Computed values

1. intermetallic BaGa [P6$_{3}$/mmc]: PET-MAD-S 1.6 (machine-learned potential) formation enthalpy -0.4 eV atom⁻¹
2. copper molybdenum chloride (Cu$_{2}$MoCl$_{6}$) [R$\bar{3}$]: rev-vdW-DF2 total magnetic moment per atom 0.2 μ_B/atom
3. intermetallic Mo$_{2}$RhNi [Pmmm]: HISS calculated bandgap 0.0 eV
4. Sr4Mg3Ag, (110) film, about 11 Å thick (on the ordered crystal's own axes), with Ba for the outermost Sr: GGA-PBEsol average distance from each atom to its closest neighbor 3.360 Å, thickness excluding van der Waals radii 9.432 Å, substituent–host NN distance in the slab 3.573 Å
5. intermetallic Lu$_{2}$Au$_{2}$Sn [P4$_{2}$/mnm]: HSE calculated bandgap 0.0 eV
6. intermetallic SrLa$_{5}$Au$_{6}$ [C2/m], $\mathrm{Ag_{Au}}$ center (next to 6 Au, 6 La and 2 Sr), 1 out of 18: PET-MAD-S 1.6 (machine-learned potential) substitution energy E$_{sub}$ 1.1 eV
7. intermetallic Sc$_{3}$CoAu$_{2}$ [P4/mmm], $\mathrm{Zn_{Au}}$ center, x_Zn = 12.5%: r²SCAN (remark: doubtful) total spin magnetic moment of the cell 2.118 μB
8. FeCo9 [P-6m2]: rVV10 DOS near E$_{F}$ (about ±0.4 eV) 1.117 states/eV per atom, degree of spin polarisation around E$_{F}$ -41.38 %, highest spin moment of any atom 2.300 μB